First-principles data

LDA run on ZrHf3CN3 in I4mm (remark: doubtful: it includes the strain energy of another functional's geometry) finished: formation energy = -1.91 eV per atom
PBEsol run on V2WNbO8 in Cmm2, (100) plane strained biaxially by +2.4% finished: longest distance from V to its first shell of neighbours = 2.257 Å, strain normal to the (100) plane = -1.181 %